Calculated properties

When the band of the O-H stretch of weakly hydrogen-bonded OH bonded to Si (the lower in wavenumber of 2 such; one mode per cell) at the reacting site after the step O-Hf(C5H5)(OH)2* + H2O → O-Hf(OH)3* + CpH (earlier: HfCp(NMe2)3 binds at O-H and loses NMe2 as HNMe2, then H2O replaces the grafted group's NMe2 with OH, releasing HNMe2 (twice)) on (101) surface of α-cristobalite SiO2 with 4.9 Q³ silanols/nm² (1.6 nm² cell) is calculated with r2SCAN+rVV10 (remark: such values missed their lab check in r2SCAN+rVV10; the product may have lower forms), the ν̃_harm is 3711 cm^-1 and the ν̃_harm with H replaced by ²H is 2703 cm^-1.